First-principles data

diamond (C), Tc_C, charge +1, spin 1, about Td symmetry, nucleus: C with 4 C at 1.52 to 1.54 Å, 5.06 Å from the atom with the most spin, mean of 12 alike
functional: PBEsol on HSE06 geometries
isotropic ¹³C hyperfine coupling a: 0.87 MHz
axial ¹³C hyperfine coupling b (A∥ = a + 2b): 0.21 MHz
net spin on the atom (in its Voronoi cell): 0.002 electrons